Computed values

Task: estimate the LDA result for AlMoTi2 (Fm-3m).
Answer: atomic volume 15 A^3/atom

Task: estimate the GGA-PBEsol result for the neutral H interstitial (H(i)) in alumina (R-3) (cell size N_atoms = 70).
Answer: maximum atomic displacement in the host lattice 0.338 angstrom

Q: What does HSE06@PBE give for hafnium silicate(100) surface (Pmn21) (t_film = 6.0 Å)?
A: The computed VBM–CBM gap is 5.8 eV.
As measured, bulk HfSiO4 (amorphous) has a band gap of 6.0 eV.

Q: What does PBE+D3 give for GaIn2P3(100) surface (I-4m2) (t_film = 8.2 Å)?
A: The conduction band minimum below the vacuum level is 3.8 eV.

Q: What does SevenNet-0 (machine-learned potential) give for SnGe2SiO8 (C2)?
A: The bulk modulus B is 16 GPa.

Q: What does r²SCAN give for N-site O (O(N)) (site 1 of 6) in Al4GaInN6 (Cm) (sublattice concentration 1/24)?
A: The a-axis length is 16.70 angstrom, the length of lattice vector b is 3.183 angstrom, the lattice parameter c is 5.162 angstrom, the average distance from the dopant site to its 4 nearest neighbors is 2.008 angstrom and the relative change in volume per atom is 0.786 %.

Task: estimate the GGA-PBEsol result for LiLaGa6 (P4/mmm).
Answer: a-axis length 4.292 angstrom, lattice parameter c 8.058 angstrom, calculated density 6.311 g cm⁻³, avg. NN distance rNN 2.839 angstrom and avg. distance from Ga to its 12 NNs 2.978 angstrom

Task: estimate the LDA result for a (110) film of CoFe (about 12 Å thick, with Ti for the outermost Fe).
Answer: E_vac − EF 4.5 eV